Calculations on ordered Mg0.5Zn0.5Cl2 (space group C2/m) (+1.6% biaxial strain in the (100) plane, other dimensions held) with HSE06@PBE yield a computed band gap of 5.72 eV.

Calculations on NbTaCN (space group P3m1) (at 7.5 GPa) with WC yield a computed band gap of 0.00 eV.

Experiment gives unstrained ScN (Fm-3m) a band gap of 0.9 eV. Calculations on ScN (space group P63mc) (on the lattice of GaN) with PBE0 yield a computed band gap of 4.85 eV.

With PBE0, we obtain for Sc2GeSiO7 (space group Cm) (at 8 GPa) a computed band gap of 7.42 eV.

Experiment gives BN (P63/mmc) a band gap of 6.5 eV (hexagonal, approximate value). With GW (G0W0@PBE), we obtain for h-boron nitride (space group P63/mmc) a computed band gap of 5.09 eV.

With PBE, we obtain for ordered NaCl0.5Br0.5 (space group R-3m) (+1% biaxial strain in the (10-10) plane) a computed band gap of 4.09 eV.

Calculations on AlInSe2Te (space group Cm) with PBE+D3(BJ) yield a computed band gap of 0.00 eV.

With rSCAN, we obtain for ordered Sc0.5In0.25Al0.25N (space group P4/mmm) a computed band gap of 1.25 eV.

Calculations on Sn4ZrS10 (space group P-3m1) (-1.6% biaxial strain in the (0001) plane) with LDA yield a computed band gap of 0.73 eV.

Calculations on SnW2S6 (space group P3m1) with r²SCAN yield a computed band gap of 0.00 eV.

Calculations on CsO3Cl (space group R3m) (+1.5% biaxial strain in the (11-20) plane, other dimensions held) with PBE0@PBE yield a computed band gap of 7.88 eV.

With MS2, we obtain for In3As2Sb (space group P3m1) a computed band gap of 0.00 eV.

In the lab, unstrained SnO2 (P42/mnm) shows a band gap of 3.5 eV (approximate). With GW (G0W0@PBE), we obtain for rutile SnO2 (space group P42/mnm) (+3% uniaxial strain along [001]) a computed band gap of 2.14 eV.

Calculations on Al7CoTi4 (space group Imm2) (-1.5% biaxial strain in the (001) plane) with PBE+rVV10L yield a computed band gap of 0.00 eV.

Calculations on Mg3CdZn2S6 (space group P3m1) (on the lattice of Mg3CdZn2Se6) with HSE06@PBE yield a computed band gap of 2.41 eV.

With r²SCAN+rVV10, we obtain for MgKBO3 (space group P63/mmc) a computed band gap of 4.99 eV.